- TiV2MoO6 in R3: GGA-PBEsol magnetic moment 0.20 μB per atom